| formula | symmetry | system | functional | remark | local magnetic moment on the solute atom [Bohr magnetons] | change in total magnetic moment due to the defect [Bohr magnetons] |
|---|---|---|---|---|---|---|
| WC-type TaN | - | Mo_Ta-V_Ta pair, in the lowest form on its migration path | DFT (r2SCAN) | not checked against measurements | 0.0 | 0.6 |
| bcc Fe | Im-3m | Zn on Fe's site | RPBE | - | -0.1 | -1.3 |